Cu9Te (space group P4/nmm) by DFT-r2SCAN → net magnetization 0.00 μ_B/atom
HfAs<sub>2</sub> (space group Pnma) by DFT-r2SCAN → net magnetization 0.00 μ_B/atom
BaSrZrWO4N2 (space group Cc) by r2SCAN+rVV10 → net magnetization 0.00 μ_B/atom
BiSb<sub>2</sub>AsO<sub>6</sub> (space group P-1) by DFT-r2SCAN → net magnetization 0.00 μ_B/atom